{"formula": "Al₂BeCo₃(112̄0) surface", "sg": "#164", "case": "spin-restricted", "xc": "r2SCAN", "E_vac − EF [eV]": 4.83}
{"formula": "Ca7Mn16ZnAs16", "sg": "Cm", "xc": "r2SCAN", "total magnetic moment per atom [μ_B/atom]": 0.00}
{"formula": "N₃ScTi₂(110) surface", "sg": "#139", "xc": "r2SCAN", "E_vac − EF [eV]": 2.47}
{"formula": "Ba7Ir2O13", "sg": "C2", "xc": "r2SCAN", "mass density [g/cm3]": 6.76, "decomposition energy (negative if stable) [meV atom⁻¹]": 15, "atomisation energy per atom [eV atom⁻¹]": 5.26}
{"formula": "smithsonite (CO₃Zn)", "sg": "#167", "xc": "HSE06", "computed Eg^dir [eV]": 6.82, "mass density [g/cm3]": 4.40, "decomposition energy (negative if stable) [meV atom⁻¹]": 21, "measured": "density = 4.4 g/cm³ (smithsonite)"}
{"formula": "AlReTi₂", "sg": "#225", "xc": "PBEsol", "shear modulus of elasticity [GPa]": 77, "tensile modulus [GPa]": 202}
{"formula": "C₄ReW₃", "sg": "#187", "case": "neutral C vacancy defect, at the C-rich extreme", "xc": "r2SCAN", "formation energy [eV]": 2.65}
{"formula": "CuGeTi", "sg": "#139", "xc": "r2SCAN", "formation energy from the elements [eV atom⁻¹]": -0.48}
{"formula": "KO₆Sc₄", "sg": "#11", "xc": "r²SCAN, with faces that a learned potential relaxed and DFT didn't", "5 nm particle formation energy from slabs optimized with a machine learning potential rather than DFT [eV atom⁻¹]": -3.285}
{"formula": "BiNi₂O₄", "sg": "#227", "xc": "r2SCAN", "remark": "the magnetic order is undecided", "maximum local magnetic moment [μ_B]": 1.50, "magnetization [T]": 0.43, "absolute value of the spin polarization at EF [%]": 21, "energy gain of the FM state over the most stable alternative spin configuration [meV per magnetic atom]": 1}
{"formula": "Cu₃LuO₆", "sg": "#12", "xc": "r²SCAN+U+rVV10", "total magnetic moment per atom [μ_B/atom]": 0.00}
{"formula": "CsNiO₉V₃", "sg": "#188", "xc": "PBEsol", "remark": "the magnetic order is undecided", "total magnetic moment per atom [μ_B/atom]": 0.14}